DFT results

formula & symmetry & theory & result \\
\hline
monoclinic copper pyrovanadate (Cu2V2O7) & C2/m, No. 12 & r2SCAN+U & nearest neighbours (V–O) 1.67 Å; nearest neighbours (Cu–O) 1.91 Å \\
Pd2Ga3 & P-3m1 & DFT-r2SCAN & nearest neighbours (Pd–Ga) 2.52 Å \\
InSnF3 & Cmcm & r2SCAN+rVV10 & electron mass (along c) 0.23 m_e; electron mass (along b) 1.6 m_e; electron mass (along a) 3.7 m_e \\
LaMo3(BO3)4 & R32 & r2SCAN+U & elastic constant (C11) 300 GPa; elastic constant (C12) 156 GPa; elastic constant (C13) 128 GPa; elastic constant (C33) 167 GPa; elastic constant (C44) 49.1 GPa; elastic constant (C14) 42.0 GPa \\